Simulation summary

rhombohedral Sn$_{2}$AsPS$_{6}$ [R3, no. 146] by optB88-vdW (remark: doubtful: the cell and its end members may not have kept one structure) → energy of mixing from SnPS3 and SnAsS3 in the R-3 structure -0.222 meV/atom